First-principles data

Rb2Cr3O6 (space group P-31m); PBE+U (remark: the magnetic order is undecided); highest magnetic moment on any atom 2.38 μ_B; μ_0M_s 0.60 T; magnitude of the spin polarization at the Fermi level 100 %; energetic preference for ferromagnetism over the lowest-lying alternative ordering 0.0 meV per magnetic atom
YMn6GaGe5 (space group P-6m2); r²SCAN; highest magnetic moment on any atom 3.26 μ_B; μ_0M_s 0.00 T; magnitude of the spin polarization at the Fermi level 0.0 %; energetic preference for ferromagnetism over the lowest-lying alternative ordering -35 meV per magnetic atom
Rb2TcOF4 (space group P4/mmm); r²SCAN; highest magnetic moment on any atom 1.68 μ_B; μ_0M_s 0.23 T
V5Co4Ge4 (space group P-43m, cubic); r²SCAN; highest magnetic moment on any atom 0.90 μ_B; μ_0M_s 0.07 T; magnitude of the spin polarization at the Fermi level 85 %; energetic preference for ferromagnetism over the lowest-lying alternative ordering 31 meV per magnetic atom